At the r2SCAN+D3(BJ) level, Br₄ICl₃ [Imm2] (remark: doubtful) shows a hole mass (harmonic mean over directions) of 1.503 m_e.